First-principles data

Calculations on the reaction RuCp2* → Ru(cyclo[CCHCHCHCH])(Cp)* + H* on Ru(0001) precovered with 1.9 (Cp) per nm² (1.59 nm² surface supercell) with harmonic transition-state theory on r²SCAN+rVV10//rev-vdW-DF2 (remark: the same calculation in rev-vdW-DF2 missed its lab check on clean surfaces' barriers; may be too fast, as any rise to the separated fragments isn't counted) yield a decadic logarithm of the forward rate coefficient in s⁻¹ at 200 °C of 13.0, a decadic logarithm of the forward rate coefficient in s⁻¹ at 300 °C of 13.1 and a decadic logarithm of the forward rate coefficient in s⁻¹ at 400 °C of 13.1. Calculations on Mo(C6H6)2(ads) → Mo(C6H6)(ads) + C6H6(ads) on Mo(321) with harmonic transition-state theory on r²SCAN+rVV10//rev-vdW-DF2 (remark: the same calculation in rev-vdW-DF2 missed its lab check on barriers; DFT didn't follow the whole path) yield a decadic logarithm of the forward rate coefficient in s⁻¹ at 200 °C of 9.9, a decadic logarithm of the forward rate coefficient in s⁻¹ at 300 °C of 10.3, a decadic logarithm of the forward rate coefficient in s⁻¹ at 400 °C of 10.5, a lg(k_rev/s⁻¹) at 300 °C, site-normalised, unit coverages of -0.9 and a log10 of the reactive uptake coefficient per gas-surface collision at T = 300 °C of 0.0.